{"compound": "V2AlC", "space_group": "P63/mmc", "system": "Sb migration by the vacancy mechanism, on Al's site, paired with a vacancy of Al", "method": "r²SCAN", "remark": "this method missed its lab check; diffusion in real samples may be far faster", "activation energy for diffusion including the vacancy formation energy relative to bulk aluminum [eV]": 3.30}
{"compound": "wurtzite GaN with Zn on 8.33% of the cation sites and Hf on 8.33% of the cation sites", "system": "(0001) film at -2% biaxial strain, one quasi-random Ga40Zn4Hf4N48 cell, lowest unconstrained path found for polarization reversal in 48 formula units", "method": "GGA-PBEsol", "remark": "not checked against measurements", "ferroelectric switching barrier [meV per formula unit]": 108.8}